DFT results

| Formula | Space group | System | Theory | Remark | Result |
|---|---|---|---|---|---|
| AlIn3N8Sc4 | Pmm2, No. 25 | neutral missing nitrogen atom (site 3 of 6), 32-atom simulation cell | HSE06 | doubtful | calculated max. energy gap near E_F 0.614 eV; net spin magnetisation per cell 0.500 Bohr magnetons; max. atomic spin moment m_s 0.070 Bohr magnetons |
| As2Sr4Te | I41/amd, No. 141 | neutral missing arsenic atom, 28-atom simulation cell | HSE06 | doubtful | calculated max. energy gap near E_F 0.792 eV; net spin magnetisation per cell 0.500 Bohr magnetons; max. atomic spin moment m_s 0.009 Bohr magnetons |
| Al2O6SnZn | R3, No. 146 | - | r2SCAN+D3(BJ)-ATM | - | calculated max. energy gap near E_F 3.418 eV; calculated HOMO-LUMO gap 3.418 eV |
| CN | Pnnm, No. 58 | arsenic on the carbon site, on 1 of 16 sublattice sites | PBEsol | - | calculated max. energy gap near E_F 1.369 eV; calculated HOMO-LUMO gap 0.412 eV |
| CdHgSeTe | P2, No. 3 | - | LAK | - | calculated max. energy gap near E_F 0.620 eV; calculated HOMO-LUMO gap 0.620 eV |
| Br3Cs4H | Cmmm, No. 65 | neutral native hydrogen interstitial, 32-atom simulation cell | SOGGA | - | calculated max. energy gap near E_F 1.986 eV; calculated HOMO-LUMO gap 0.208 eV |
| KNbO3 | Amm2 | neutral C interstitial, 30-atom cell | HSE06 | - | calculated max. energy gap near E_F 1.567 eV; calculated HOMO-LUMO gap 1.567 eV |
| Hf2PtSe4Te2 | - | neutral tellurium-on-selenium antisite (site 2 of 4) in a sheet, 27-atom simulation cell | HISS | - | calculated max. energy gap near E_F 1.091 eV; calculated HOMO-LUMO gap 1.091 eV |
| Na2O4Rb2Th | C2/m, No. 12 | neutral interstitial hydrogen, 27-atom simulation cell | r2SCAN+D3(BJ) | - | calculated max. energy gap near E_F 2.300 eV; calculated HOMO-LUMO gap 0.000 eV |
| AlH6NaRb2 | Fm-3m, No. 225 | - | r2SCAN+D3(BJ) | - | calculated max. energy gap near E_F 2.960 eV; calculated HOMO-LUMO gap 2.960 eV |
| AsCa2H | Cmcm, No. 63 | scandium on the calcium site (12-fold site), on 1 of 16 sublattice sites | HSE06 | - | calculated max. energy gap near E_F 1.630 eV; calculated HOMO-LUMO gap 0.000 eV |
| Hg4ZnSeTe4 | I-4 | neutral Te vacancy, 30-atom cell | HSE06 | - | calculated max. energy gap near E_F 1.013 eV; calculated HOMO-LUMO gap 1.013 eV |